Compound, Space group, System, Functional, Remark, Result
trigonal CaH2CdO2Cl2, P3m1, "neutral antisite calcium on the cadmium sublattice (CaCd), supercell size: 32 atoms, reference: pure elements", DFT-HSE06, -, defect formation enthalpy ΔHf -4.25 eV
orthorhombic Co4InSn4Pb3, Amm2, -, SevenNet-l3i5 (machine-learned potential), -, vt (polycrystal) 1.343 km/s; Debye temperature from elastic wave velocities 166.9 K
trigonal CsFeGaF6, P312, "(11-20) surface plane, 8.1-Å-thick slab", DFT-r2SCAN, -, net magnetization 0.44 μB per atom
monoclinic FePd2Ni6, C2/m, -, DFT-PBEsol, -, average volume per atom 11.5 Å³ per atom
K2LaReN4, I-4, "(100) surface, 15.2 Å film", optPBE-vdW, -, electron affinity (EA) 2.25 eV
CuAu-ordered CuInS2, P-4m2, "indium-site tellurium (TeIn), substitution level 1/8", DFT-r2SCAN, -, net spin magnetization integrated over the cell 1 μ_B; largest local spin magnetic moment μ_spin 0.224 μ_B
orthorhombic KAuO2, Cmcm, "(100) surface plane, 4.3-Å-thick slab", r²SCAN+D4, -, surface energy γ 0.25 J m⁻²
cubic FeRh2In, Fm-3m, "(110) surface plane, 8.7-Å-thick slab", MACE-MPA-0 (machine-learned potential), -, surface energy γ 1.40 J m⁻²
tetragonal CrMn2Al, P4/mmm, "(110) surface plane, 6.0-Å-thick slab", DFT-r2SCAN, doubtful: it includes the strain energy of another functional's geometry, surface energy γ 1.45 J m⁻²
YbCu2Si2, -, "(100) film, about 8 Å thick", DFT-HSE06, -, vacuum work function 4.19 eV
orthorhombic Cu2GeSe3, -, "(010) surface plane, 5.8-Å-thick slab", DFT-PBEsol, -, "near-Fermi-level density of states (DOS, window half-width ≈ 0.2 eV) 0.256 states/eV per atom"
tetragonal YZnIn2, P4/mmm, "neutral antisite zinc on the indium sublattice (ZnIn), supercell size: 32 atoms", DFT-r2SCAN, -, "near-Fermi-level density of states (DOS, window half-width ≈ 0.4 eV) 0.367 states/eV per atom"